HSE06 gives F interstitial in amorphous InGaZnO4 (cooling rate 270 K/ps) (site occupied as fluoride at defect charge -1, F lying 2.05 and 2.07 Å from two Ga cations and 2.12 Å from one Zn, electron chemical potential at the CBM, ½F2 reference state) (remark: a learned potential made the glass; not checked against measurements; one site in one model; includes a lasting rearrangement of the glass) an energy of formation for charge state -1 of -3.23 eV.
r2SCAN+rVV10//rev-vdW-DF2 predicts that CH3N(CH)CH2 adsorbed on the Ir(111) surface (remark: the same calculation in rev-vdW-DF2 missed its lab check) has a formation energy w.r.t. CH4(g) + NH3(g) + H2(g) of 2.20 eV.
HSE06 predicts that O_i in a-In-Ga-O (In:Ga = 1:5) (at a site where it rests at charge 0 as a peroxide ion, with O bonded to Ga at 1.95 Å, Ga at 1.98 Å, and O bonded to Ga at 1.92 Å, In at 2.58 Å, Fermi level at the conduction band minimum, against ½O2) (remark: a learned potential made the glass; not checked against measurements, and a related check on crystals missed; one site in one model) has an energy of formation for charge state 0 of 1.21 eV and an energy of formation for charge state -2 of -1.91 eV.
r2SCAN+rVV10//rev-vdW-DF2 predicts that Ru(EtCp) adsorbed on Ru(0001) (remark: the same calculation in rev-vdW-DF2 missed its lab check) has a formation energy relative to Ru(s), CH4(g) and H2(g) of 6.50 eV.
r2SCAN+rVV10//rev-vdW-DF2 gives CH2CHCH2 adspecies on the Si termination of CoSi2(111) (remark: the same calculation in rev-vdW-DF2 missed its lab check) a formation energy referenced to gas-phase CH4 and H2 of 2.48 eV.
RPBE//rev-vdW-DF2 gives SiI3 adsorbed on Si-terminated TaSi2(10-12) (remark: the same calculation in rev-vdW-DF2 missed its lab check; some starts fell apart, so it may be short-lived) a formation energy w.r.t. HI(g) + SiH4(g) + H2(g) of -2.13 eV.
HSE06 predicts that an N vacancy near the interface of Si3N4 on Si(001) (2.3 Å into the amorphous Si3N4 from interface 2, at a site bonded to 3 Si, Fermi level at the VBM of Si, against N2 molecules) (remark: one site in one model; includes a wider rearrangement of the stack; probably a metastable form; not checked against measurements) has a formation energy for a defect charge of -1 of 4.40 eV.
RPBE//rev-vdW-DF2 gives SiC/Al3Sc(111) with mixed Al/Sc termination (remark: the same calculation in rev-vdW-DF2 missed its lab check) a formation energy w.r.t. CH4(g) + SiH4(g) + H2(g) of 2.35 eV.
HSE06 (relaxed in HSE06) gives F_O in amorphous Ga-Zn oxide (Ga:Zn = 2:1) (O site originally coordinated by two Ga (1.85, 1.92 Å) and two Zn (2.20, 2.24 Å), Fermi level at the CBM, relative to ½F2 and ½O2) (remark: a learned potential made the glass; not checked against measurements; one site in one model; may include the glass's own relaxation) an energy of formation for charge state +1 of -0.11 eV.
r2SCAN+rVV10//rev-vdW-DF2 gives CH3CCHCCH2 adspecies on the Al termination of RuAl(100) (remark: the same calculation in rev-vdW-DF2 missed its lab check) a formation energy referenced to gas-phase CH4 and H2 of 5.97 eV.
rev-vdW-DF2 predicts that Ni(cyclo[CCHCHCHCH])(NO) adsorbed on Ni-terminated δ-Ni2Si(100) (axes b < a < c) (remark: this method missed its lab check) has a reaction energy of formation from solid nickel and the gases CH4, NH3, H2O and H2 of 7.36 eV.
rev-vdW-DF2 predicts that CH3C(C)CH adsorbed on Si-terminated Mo5Si3(110) (remark: this method missed its lab check) has a formation energy referenced to gas-phase CH4 and H2 of 4.01 eV.
optB88-vdW//rev-vdW-DF2 gives adsorbed P atom on Mo(321) (remark: the same calculation in rev-vdW-DF2 missed its lab check) a formation energy referenced to gas-phase PH3 and H2 of -2.58 eV.
RPBE on r2SCAN geometries predicts that a neutral C-site vacancy (V_C) in HfC (hafnium carbide) (Fm-3m) (rich limits from the elemental reference phases or the onset of spontaneous vacancy formation, neglecting secondary compound phases) (remark: not checked against measurements) has a Hf-rich formation energy of 0.00 eV and a C-rich formation energy of 1.12 eV.
r2SCAN+rVV10//rev-vdW-DF2 predicts that a SiClF2 surface species on NiSi(010) with Ni and Si in the outermost layer (axis lengths b < a < c) (remark: the same calculation in rev-vdW-DF2 missed its lab check) has a ΔEf [HF(g)/SiH4(g)/HCl(g)/H2(g) reference] of -4.55 eV.
rev-vdW-DF2 predicts that Ti(CH3)2 adsorbed on N/Ti-terminated TiN(100) (remark: this method missed its lab check) has a formation energy relative to Ti(s), CH4(g) and H2(g) of 1.04 eV.
r2SCAN+rVV10//rev-vdW-DF2 gives CH2CHCH adsorbed on the Cu(111) surface (remark: the same calculation in rev-vdW-DF2 missed its lab check) a formation energy referenced to gas-phase CH4 and H2 of 3.87 eV.
HSE06 gives F on O's site in amorphous In-Ga-Zn oxide (In:Ga:Zn = 5:1:6) (at an O site originally bonded to In at 2.03 Å, Zn at 2.05 Å, In at 2.09 Å, Zn at 2.44 Å, Fermi level at the conduction band minimum, against ½F2 and ½O2) (remark: a learned potential made the glass; not checked against measurements; one site in one model) an energy of formation for charge state +1 of -1.48 eV.
RPBE//rev-vdW-DF2 gives an Al(C2H5)F adsorbate on γ-phase TiAl(110) with Al termination (remark: the same calculation in rev-vdW-DF2 missed its lab check) an E_form using solid Al and CH4, HF and H2 gases as references of -0.57 eV.
optB88-vdW//rev-vdW-DF2 gives AlClI3/IrAl(110) with mixed Al/Ir termination (remark: the same calculation in rev-vdW-DF2 missed its lab check; a bond is so stretched that an adsorbate may be little more than its pieces; some starts fell apart, so it may be short-lived) an E_form using solid Al and HCl, HI and H2 gases as references of -7.39 eV.
HSE06 (relaxed in HSE06) gives substitutional N at the O site in a-InGaZnO with In:Ga:Zn = 1:1:2 (substituting for O that had Zn neighbors at 1.96, 1.97 and 2.12 Å and one In at 2.17 Å, Fermi energy at the conduction band edge, with respect to ½N2 and ½O2) (remark: a learned potential made the glass; not checked against measurements, and a related check on crystals missed; one site in one model) an energy of formation for charge state +1 of 6.21 eV, an energy of formation for charge state 0 of 4.54 eV and an energy of formation for charge state -1 of 3.74 eV.
RPBE//rev-vdW-DF2 predicts that RhF adsorbed on the Rh(111) surface (remark: the same calculation in rev-vdW-DF2 missed its lab check) has a formation energy relative to Rh(s), HF(g) and H2(g) of 1.01 eV.
optB88-vdW//rev-vdW-DF2 gives C2 adsorbate on IrSi(011) with Si termination, indexed with axes b < a < c (remark: the same calculation in rev-vdW-DF2 missed its lab check) a formation energy referenced to gas-phase CH4 and H2 of 4.30 eV.
RPBE//rev-vdW-DF2 predicts that CH3NHCCH2 adsorbed on the Ni(111) surface (remark: the same calculation in rev-vdW-DF2 missed its lab check) has a formation energy w.r.t. CH4(g) + NH3(g) + H2(g) of 4.25 eV.